Crystal, Symmetry, Functional, Shear modulus of elasticity [GPa], Young modulus [GPa]
PbO2, #2, PBEsol, 33, 84
CaNa2Br4, #139, r²SCAN+rVV10, 13, 33
Ta3Ru4TiO16, #25, r2SCAN, 98, 261
OsLa2, #62, r2SCAN, 20, 54
TcTi11Pb12O36, #99, r2SCAN, 47, 118
Mg2B3C3, #193, r2SCAN, 138, 331
NiRu15Si16, Fm-3m, r2SCAN, 102, 272
SnZr2GeSbTe, #99, r2SCAN, 65, 159
Mg7Cu8CdP8, P-4m2, r2SCAN, 36, 95
Zr4TiGe3, I4/mcm, r2SCAN, 71, 180
NbCeO4, #141, r2SCAN, 38, 102
Hg2OsReHf3, #63, r2SCAN, 51, 134